First-principles data

According to r2SCAN on HSE06 geometries, a fluorine-on-oxygen substitution adjacent to a hydrogen interstitial defect in monoclinic HfO2 (charge -1, spin 1/2, on the O site with 3 Hf at a mean 2.08 Å, about C1 symmetry, nucleus: Hf with 7 O at 2.07 to 2.30 Å, 3.25 Å from the atom with the most spin) (remark: this charge is never the stable one) has a net spin on the atom (in its Voronoi cell) of 0.194 electrons. According to r2SCAN on HSE06 geometries, Ti on Si's site in diamond cubic Si in Fd-3m (charge -1, spin 1/2, about D2d symmetry, nucleus: Si with 4 Si at 2.36 Å, 6.66 Å from the atom with the most spin, mean of 8 alike) (remark: sensitive to the k-mesh) has a net spin on the atom (in its Voronoi cell) of 0.001 electrons.